According to PBEsol+SOC, Cl6 I1 Na1 [R-3, no. 148] (remark: without LO-TO splitting) has a highest optical phonon frequency at Γ of 280 1/cm.

At the r²SCAN+D3(BJ) level, N2 O1 S3 [Cc, no. 9] (4 GPa) shows a wavenumber of the lowest-lying optical phonon at the Brillouin zone centre (negative if imaginary) of 82.18 1/cm.

According to r²SCAN+D3(BJ)+SOC, K2 Se4 Ta1 Tl1 [I-42m, no. 121] has an atomic volume of 30.9 Å3/atom.

At the r²SCAN level, C5 Ti4 Zr1 [I4/m, no. 87] (using the TaTi4C5 cell parameters) shows an average nearest-neighbor distance ⟨dNN⟩ of 2.129 angstrom and a ⟨dNN⟩ (Zr site, 6-fold coordination) of 2.218 angstrom.